Task: estimate the r2SCAN with HSE06 band edges result for Tl on Pb's site in Pb3ZrTi2O9 (space group Cm) (site 2a at 0.33 0 0.33, in the growth that favours it most) (remark: further charges may be stable).
Answer: formation energy with Fermi level in mid gap -0.04 eV